Computed values

crystal, system, method, remark, result
*AlHBr → *AlH + *Br over Mo(110), -, optB88-vdW//rev-vdW-DF2, "the same calculation in rev-vdW-DF2 missed its lab check; a bond is so stretched that an adsorbate may be little more than its pieces; no saddle, as the path falls straight to the products", energy of the proposed path's top above the adsorbed reactant 0.04 eV
the reaction OOH* → OH* + O* on Ir(111), -, RPBE//rev-vdW-DF2, no saddle was found on the path, energy of the proposed path's top above the adsorbed reactant 0.00 eV
dissociation of Ru(cyclo[C(CHCH₃)CHCHCHCHCH])(CHD)* into Ru(CHD)* and cyclo[C(CHCH₃)CHCHCHCHCH]* on the Ru(101̄1) surface, "chd: 1,3-cyclohexadiene", rev-vdW-DF2, "this method missed its lab check; no saddle, and the path may rise further", energy of the proposed path's top above the adsorbed reactant 0.29 eV
*Rh(CH₂CHCH₂) → *Rh + *CH₂CHCH₂ on Rh(211), -, r2SCAN+rVV10//rev-vdW-DF2, the same calculation in rev-vdW-DF2 missed its lab check; no saddle was found on the path; the slab's lower magnetic state isn't used, energy of the proposed path's top above the adsorbed reactant 0.08 eV
reaction SiBr2N(CH3)2* → SiBrN(CH3)2* + Br* on Si-terminated ZrSi2(021) (axes c < a < b), -, r2SCAN+rVV10//rev-vdW-DF2, "the same calculation in rev-vdW-DF2 missed its lab check; no saddle, as the path falls straight to the products", energy of the proposed path's top above the adsorbed reactant 0.19 eV
reaction SiN(CH3)2* → N(CH3)2* + Si* on Si-terminated tetragonal MoSi2(112), -, r2SCAN+rVV10//rev-vdW-DF2, "the same calculation in rev-vdW-DF2 missed its lab check; no saddle, as the path falls straight to the products; the top lies below the separated reactants or products", energy of the proposed path's top above the adsorbed reactant -0.11 eV
surface reaction Si₃H₈* → SiH₃SiH₂SiH₂* + H* on the Si-terminated IrSi(011) surface (axes b < a < c), -, rev-vdW-DF2, this method missed its lab check; it probably has a faster way to split; no saddle was found on the path; the top lies below the separated reactants or products, energy of the proposed path's top above the adsorbed reactant -0.01 eV; energy of the proposed path's top relative to the gas-phase reactant -0.60 eV
the reaction Al(C2H5)2(Cp)* → Al(C2H5)(Cp)* + C2H5* on Al-terminated γ-TiAl(110), -, RPBE//rev-vdW-DF2, "no saddle was found on the path; the reactant is unbound in this method, so this means little", energy of the proposed path's top above the adsorbed reactant 0.00 eV
"H atom transfer from adsorbed SiH₃ to the Si-terminated (112) surface of tetragonal WSi₂, leaving SiH₂*", -, rev-vdW-DF2, "this method missed its lab check; no saddle, as the path falls straight to the products", energy of the proposed path's top above the adsorbed reactant 0.26 eV
elementary step AlH(CH₃)₂Cl* → AlH(CH₃)Cl* + CH₃* on IrAl(110) with mixed Al/Ir termination, -, RPBE//rev-vdW-DF2, "a bond is so stretched that an adsorbate may be little more than its pieces; the barrier may be far too high, as the path may not begin at the reactant's lowest pose; no saddle, as the path falls straight to the products", energy of the proposed path's top above the adsorbed reactant 0.24 eV
the reaction SiH2CH2CHCH2* → SiHCH2CHCH2* + H* on Si-terminated MnP-type RhSi(011) (axes b < a < c), -, optB88-vdW//rev-vdW-DF2, the same calculation in rev-vdW-DF2 missed its lab check; no saddle was found on the path, energy of the proposed path's top above the adsorbed reactant 0.45 eV
elementary step Mo(NH₃)(CO)₂* → Mo(NH₃)(CO)* + CO* on the Mo/N termination of β-Mo₂N(001), -, RPBE//rev-vdW-DF2, "the surface itself rearranges; no saddle, as the path falls straight to the products", energy of the proposed path's top above the adsorbed reactant 0.93 eV